First-principles data

compound	case	functional	remark	spin-up minus spin-down s-electron count in the atomic PAW sphere [electrons]	np↑ − np↓ within the atomic PAW sphere [electrons]	net spin of d character in the atom's projector augmented-wave sphere [electrons]
a-InGaZnO4 (cooling rate 3 K/ps)	In atom (neighbours O at 2.05, 2.09, 2.18, 2.24 and 2.25 Å; nearest metal In at 3.13 Å; 2.4 Å from the defect) at an O vacancy (charge +1; the missing O was bonded to 2 In and 1 Ga; nearest metals Ga at 1.7 Å, In at 1.9 Å, In at 2.4 Å, Zn at 3.2 Å and Zn at 3.3 Å)	r²SCAN	a learned potential made the glass; this form is never the stable one in HSE06	-0.001	-0.001	0.001